{"formula": "TlYS2", "sg": "#166", "xc": "DFT-r2SCAN", "CBM effective mass [m₀]": 1.02}